Simulation summary

Pt$_3$Cu$_4$Al (space group R3m, No. 160), (11$\bar{2}$0) surface plane, 6.8 Å slab by r²SCAN -> calculated bandgap energy 0.0 eV
Ru$_2$RhCoAl$_4$ (space group R3m, No. 160) by r²SCAN -> density of states within about 0.2 eV of the Fermi energy 0.350 states/eV per atom
Ga$_4$Al$_2$PAs$_5$ (space group Pm, No. 6) by mBEEF -> calculated largest energy gap near the Fermi level 1.621 eV, calculated HOMO-LUMO gap 1.621 eV
K$_2$PtH$_4$ (space group P4$_2$/mnm, No. 136), (100) surface plane, 11.1 Å slab by DFT-LDA -> IP 5.0 eV